Calculated properties

Formula & Theory & Remark & E_segr vs the solute in its ground-state site in bulk Ir (<0 = bound) [eV] \\
\hline
B diffusion along the Σ3 (111)[1-10] symmetric tilt grain boundary in fcc Ir & RPBE & the same calculation in r2SCAN missed its lab check & 0.02 \\